Simulation summary

According to LDA, cubic ordered Sr<sub>0.5</sub>Ca<sub>0.5</sub>TiO<sub>3</sub> (Fm-3m) (remark: doubtful: it includes the strain energy of another functional's geometry) has an excess enthalpy over a mechanical mixture of Pm-3m SrTiO<sub>3</sub> and Pm-3m CaTiO<sub>3</sub> of 2.371 meV per atom.